Computed values

With CCSD(T)//ωB97X-D3(BJ), we obtain for the formation of NiCl2(CO)3 from Ni(CO)3 and Cl2 by gas-phase oxidative addition (remark: the same calculation in ωB97M-V missed its lab check on transition metals' reaction enthalpies) a reaction enthalpy ΔHr (298 K) of -150.8 kJ mol⁻¹.
With r2SCAN-D4//ωB97X-D3(BJ), we obtain for the gas-phase abstraction Ti(N(CH3)2)2Cl2 + H → Ti(N(CH3)2)2Cl + HCl (remark: the same calculation in ωB97M-V missed its lab check on transition metals' reaction enthalpies) a reaction enthalpy ΔHr (298 K) of 31.2 kJ mol⁻¹.
With CCSD(T)//ωB97X-D3(BJ), we obtain for the homogeneous gas-phase protolytic reaction between RuCl2(CO)3 and HCOOH producing Ru(HCOO)Cl(CO)3 and HCl (remark: the same calculation in ωB97M-V missed its lab check on transition metals' reaction enthalpies) a reaction enthalpy ΔHr (298 K) of -53.9 kJ mol⁻¹.
With CCSD(T)//ωB97X-D3(BJ), we obtain for the abstraction reaction ScBr3 + SiCl3 → ScBr2 + SiBrCl3 in the gas phase (remark: the same calculation in ωB97M-V missed its lab check on transition metals' reaction enthalpies) a reaction enthalpy ΔHr (298 K) of 59.5 kJ mol⁻¹.
Calculations on the gas-phase ligand exchange PtH(CH3)2Cp + AlH3 → PtH2(CH3)Cp + AlH2(CH3) with PBE0-D3(BJ)//ωB97X-D3(BJ) (remark: not checked against measurements) yield a reaction enthalpy ΔHr (298 K) of -66.3 kJ mol⁻¹.
With r2SCAN-D4//ωB97X-D3(BJ), we obtain for the gas-phase abstraction Ru(CH3)Cp(CO)2 + Cl → Ru(CH2)Cp(CO)2 + HCl (remark: the same calculation in ωB97M-V missed its lab check on transition metals' reaction enthalpies) a reaction enthalpy ΔHr (298 K) of -31.1 kJ mol⁻¹.
Calculations on the exchange reaction WO(CH3)Cl3(g) + Al(CH3)3(g) → WO(CH3)2Cl2(g) + Al(CH3)2Cl(g) with PW6B95-D3(BJ)//ωB97X-D3(BJ) (remark: not checked against measurements) yield a reaction enthalpy ΔHr (298 K) of -56.4 kJ mol⁻¹.
With PW6B95-D3(BJ)//ωB97X-D3(BJ), we obtain for the homogeneous gas-phase protolytic reaction between InCl3 and CH3CH2OH producing In(CH3CH2O)Cl2 and HCl a reaction enthalpy ΔHr (298 K) of 78.2 kJ mol⁻¹.